With r2SCAN meta-GGA, we obtain for La3UO6Cl3 in P63/m (at 300 K) a median phonon MFP for thermal transport of 15 nm, a median group speed of heat-conducting phonon modes of 2.2 km/s and a median phonon lifetime (heat-carrying modes) of 6.4 ps.
With r2SCAN meta-GGA, we obtain for Sr₂Bi₂O₅ in P2₁/m, No. 11 (at 300 K) a median phonon MFP for thermal transport of 45 nm, a median group speed of heat-conducting phonon modes of 1.8 km/s and a median phonon lifetime (heat-carrying modes) of 23 ps.
Calculations on L12 MnPt₃ in Pm-3m, No. 221 (at 300 K) with r2SCAN meta-GGA yield a median phonon MFP for thermal transport of 19 nm, a median group speed of heat-conducting phonon modes of 1.9 km/s and a median phonon lifetime (heat-carrying modes) of 9.3 ps.
With r²SCAN+rVV10, we obtain for CsKCa₂Sb₂ in P4mm, No. 99 (at 300 K) a median phonon MFP for thermal transport of 8.7 nm, a median group speed of heat-conducting phonon modes of 1.7 km/s and a median phonon lifetime (heat-carrying modes) of 5.3 ps.